Formula	Case	Theory	Remark	Hf 4f7/2 binding energy (referenced to the vacuum level of the adsorbate-free surface, calibrated to one measured line) [eV]
OH-terminated amorphous HfO2 (6.7 OH nm⁻²)	surface Hf atom (bonded to 6 O, and to N of the adsorbate; 1.4 Å below the adsorbate-free surface's top heavy atom) beside intact adsorbed Ta(NMe2)5, θ = 0.84 nm⁻²	HSE06 ΔSCF on r2SCAN+rVV10 geometries	its lab check passed, but had no case like this; one small patch, and a learned potential made the glass; its calibration, in a metal, may not carry over; a bond of the surface opens; less sure for a transition metal in a compound	21.11